{"compound": "reaction RuCp2* → Ru(cyclo[CCHCHCHCH])(Cp)* + H* on Ru(0001) precovered with 1.9 (Cp) per nm²", "system": "1.59 nm² cell", "method": "optB88-vdW//rev-vdW-DF2", "remark": "the same calculation in rev-vdW-DF2 missed its lab check on clean surfaces' barriers; any barrier to entering the layer is left out", "apparent activation barrier, referenced to the gas-phase reactant [eV]": -0.64}
{"compound": "reaction Mo(N(CH3)2)4* → Mo(N(CH3)2)3* + N(CH3)2* on Mo(110) precovered with 9.1 NH per nm²", "system": "1.75 nm² cell", "method": "rev-vdW-DF2", "remark": "this method missed its lab check on clean surfaces' barriers; the barrier may be too high, as the path starts above the reactants' lowest state; the layer rearranges into a higher form than its reference, and a lower one may exist", "apparent activation barrier, referenced to the gas-phase reactant [eV]": -0.62, "coverage-induced shift of the transition-state energy from its clean-surface value, both relative to the gas phase [eV]": 3.34}